LuNbO4 (space group Cmmm) by DFT-PBE -> computed band gap E<sub>g</sub> 2.23 eV
rhombohedral Bi2Te3 (space group R-3m) by PBE+D3(BJ) (remark: doubtful: the gap is so narrow that the bands may be inverted) -> directionally averaged hole effective mass (harmonic mean) 0.064 m_0 [measured: hole mass = 0.2 m_e (300 K)]